Within r2SCAN meta-GGA, Na<sub>4</sub>MnFe<sub>3</sub>O<sub>8</sub> in P2/m, no. 10 is found to have a net magnetic moment μ of 0.06 Bohr magnetons per atom.
Within revPBE, CoPtNi2Al4 in I4/mmm (-1.5% biaxial strain in the (001) plane, other dimensions held) is found to have a net magnetic moment μ of 0.13 Bohr magnetons per atom.
CoNiCu in P3m1, no. 156 was studied in DFT (PBEsol), where its net magnetic moment μ equals 0.71 Bohr magnetons per atom.
EuBi<sub>2</sub>O<sub>4</sub>Br in P4/mmm, no. 123 was studied in DFT (PBE), where its net magnetic moment μ equals 0.75 Bohr magnetons per atom.
Cu<sub>2</sub>GaVSe<sub>4</sub> in I-4, no. 82 (constrained to the Cu<sub>2</sub>GaAlSe<sub>4</sub> lattice) was studied in DFT (PBE), where its net magnetic moment μ equals 0.25 Bohr magnetons per atom.
YHfFe4 in F-43m was studied in DFT-LDA, where its net magnetic moment μ equals 0.94 Bohr magnetons per atom.
CuO<sub>2</sub> in Fd-3m, no. 227 was studied in PBE+U, where its net magnetic moment μ equals 0.33 Bohr magnetons per atom.
A free-standing 2D crystal of VNBr (constrained to the NbNBr lattice) was studied in DFT (PBE), where its net magnetic moment μ equals 0.33 Bohr magnetons per atom.
La<sub>2</sub>CoAlO<sub>6</sub> in P4/mmm, no. 123 ((100) in-plane biaxial strain of -1%) was studied in DFT (PBE) (remark: doubtful: the k-mesh, or the interpolation on it, may be too coarse), where its net magnetic moment μ equals 0.02 Bohr magnetons per atom.
Cd4MnSe5 in R3m (at 1 GPa) was studied in revPBE, where its net magnetic moment μ equals 0.50 Bohr magnetons per atom.
Within DFT (PBE), TiVO<sub>4</sub> in I-4m2, no. 119 ((001) in-plane biaxial strain of +2.4%) is found to have a net magnetic moment μ of 0.16 Bohr magnetons per atom.
Fe<sub>8</sub>CN in Fm-3m, no. 225 was studied in DFT (PBE), where its net magnetic moment μ equals 1.85 Bohr magnetons per atom.
Within DFT-LDA, MgCr2S4 in Fd-3m (at 5 GPa) is found to have a net magnetic moment μ of 0.86 Bohr magnetons per atom.
Within PW91, CoPdGe in P3m1, no. 156 is found to have a net magnetic moment μ of 0.34 Bohr magnetons per atom.
Fe<sub>2</sub>Se<sub>3</sub>O<sub>9</sub> in P6<sub>3</sub>/m, no. 176 (+3% [0001] uniaxial strain) was studied in r2SCAN meta-GGA (remark: not the ground state), where its net magnetic moment μ equals 0.71 Bohr magnetons per atom.
Within PBE+U, CuCoF<sub>3</sub> in R-3c, no. 167 is found to have a net magnetic moment μ of 0.60 Bohr magnetons per atom.
Li<sub>4</sub>MnCo<sub>3</sub>O<sub>8</sub> in R-3m, no. 166 was studied in r2SCAN meta-GGA, where its net magnetic moment μ equals 0.87 Bohr magnetons per atom.
Mn3Ni2AgP3 in Amm2 (+1.6% biaxial strain in the (001) plane, other dimensions held) was studied in RPBE, where its net magnetic moment μ equals 0.81 Bohr magnetons per atom.
Fe<sub>2</sub>PtPdNi<sub>8</sub> in P2/m, no. 10 ((001) in-plane biaxial strain of +2%) was studied in DFT (PBE), where its net magnetic moment μ equals 0.97 Bohr magnetons per atom.
PVSe4 in P-6m2 was studied in DFT-LDA, where its net magnetic moment μ equals 0.13 Bohr magnetons per atom.
Mg2Co2Nb2O9 in P-3c1 was studied in PBE+U, where its net magnetic moment μ equals 0.40 Bohr magnetons per atom.
bcc Fe in Im-3m was studied in r2SCAN meta-GGA, where its net magnetic moment μ equals 2.61 Bohr magnetons per atom. When it is measured, the saturation moment per atom is 2.216 μB (extrapolated to 0 K).
ordered CoS<sub>0.5</sub>Se<sub>0.5</sub> in P4mm, no. 99 (constrained to the Fe<sub>2</sub>SSe lattice) was studied in PBE+D3(BJ), where its net magnetic moment μ equals 0.14 Bohr magnetons per atom.
MnCoP in Pnma, no. 62 was studied in MS2, where its net magnetic moment μ equals 1.01 Bohr magnetons per atom. In experiments on MnCoP (Pnma), the saturation moment per atom is 1 μB (approximate).
CoAg<sub>2</sub>Cu in Pmm2, no. 25 (under 6 GPa) was studied in r2SCAN meta-GGA, where its net magnetic moment μ equals 0.47 Bohr magnetons per atom.
Within LAK, MnFe<sub>2</sub>Ni<sub>9</sub> in Cmmm, no. 65 ((100) in-plane biaxial strain of +1.5%) is found to have a net magnetic moment μ of 1.38 Bohr magnetons per atom.
Within DFT (PBE), Fe2Ag3Cu2Ga in Pmmm is found to have a net magnetic moment μ of 0.62 Bohr magnetons per atom.
CoAl<sub>2</sub> in P-3m1, no. 164 (under 4 GPa) was studied in optB88-vdW, where its net magnetic moment μ equals 0.10 Bohr magnetons per atom.
CoPt<sub>2</sub>Cu<sub>2</sub> in R3m, no. 160 (+3% [11-20] uniaxial strain) was studied in DFT (PBEsol), where its net magnetic moment μ equals 0.40 Bohr magnetons per atom.
MnSiN<sub>2</sub> in Pna2<sub>1</sub>, no. 33 (ferromagnetic) was studied in vdW-DF-cx, where its net magnetic moment μ equals 1.25 Bohr magnetons per atom.
K<sub>2</sub>Mn<sub>2</sub>O<sub>3</sub> in P2<sub>1</sub>/c, no. 14 ((100) in-plane biaxial strain of -2.25%) was studied in DFT (PBE), where its net magnetic moment μ equals 1.43 Bohr magnetons per atom.
MnFeCr4S8 in F-43m (-3% uniaxial strain along [110]) was studied in DFT (PBEsol) (remark: not the ground state), where its net magnetic moment μ equals 1.43 Bohr magnetons per atom.